{"compound": "H3O⁺-promoted hydrolysis of the Si–N bond of the Si3N4 model cluster Si(NH2)2(OH)-NHSiH3 in water", "system": "explicit solvation by 3 further H2O, 1 mol dm⁻³ etchant, associative mechanism as an alternative to the lowest route found", "method": "r²SCAN-D4/SMD//B3LYP-D4", "remark": "this method missed its lab check; ωB97M-V's Si-N barriers are far below those from measured etch rates", "overall free-energy barrier ΔG‡ (25 °C, largest climb from the reactants or any earlier minimum) [kJ/mol]": 61.3}
{"compound": "hydroxylated (111) surface of bixbyite In2O3 with a bridging OH density of 3.4 nm⁻²", "system": "band of the O-H stretch of OH bonded to three In (3 modes per cell), cell covering 1.8 square nanometres", "method": "GGA-PBEsol", "remark": "such values missed their lab check in r2SCAN+rVV10", "intensity-weighted band center in the harmonic approximation [cm-1]": 3687}